Simulation summary

Q: What does DFT (r2SCAN) give for Ta diffusion along the Σ5 (310)[001] symmetric tilt grain boundary in bcc Mo (remark: this method missed its lab check)?
A: The energy difference between substitutional Ta and the most stable state of Ta there is 0.00 eV, the relative energy of the substitutional Ta–vacancy pair on Mo sites, referenced to the most stable Ta state there is 1.74 eV and the energy of the Ta interstitial/interstitialcy relative to the lowest-energy Ta configuration there is 2.09 eV.

Task: estimate the DFT (r2SCAN) result for Ta diffusion along the [1-210] symmetric tilt boundary with a (10-12) boundary plane in hcp Ru (remark: this method missed its lab check).
Answer: energy difference between substitutional Ta and the most stable state of Ta there 0.00 eV and relative energy of the substitutional Ta–vacancy pair on Ru sites, referenced to the most stable Ta state there 1.45 eV